Calculated properties

SG4 predicts that Cu3Zn2Al [#65] has an atomic volume of 13 Å³/atom.
GAM gives Hg4ZnSe2Te3 [R3m] (-2% biaxial strain in the (11-20) plane) an atomic volume of 34 Å³/atom.